Calculated properties

[r2SCAN+SOC] SrFe2PAs (space group I4mm), Pb substituting for As, 1 in 5: density of states N(E) averaged over approximately EF ± 0.4 eV = 0.682 states/eV per atom
[r²SCAN] intermetallic RuIr₂Cu₂Al₄ (space group No. 5), Fe_Ru defect, 1 in 4: energy of substitution = -0.57 eV
[r²SCAN] TiW2AlC2 (space group P63/mmc), Ga substituting for Al, 1 in 8: density of states N(E) averaged over approximately EF ± 0.4 eV = 0.409 states/eV per atom
[GGA-PBEsol] intermetallic Ti₅NbCo₆ (space group No. 71): K0 = 200 GPa